[r²SCAN] CaPt5 (P6/mmm): unscreened plasma frequency = 5.1 eV, root-mean-square Fermi velocity = 0.60 ×10⁶ m/s, spin-summed Fermi-level DOS = 0.50 per eV per atom, EPC constant λ = 0.36, electron–phonon transport coupling constant λ_tr = 0.40, phonon energy at which the cumulative transport electron-phonon coupling reaches half its total = 9.6 meV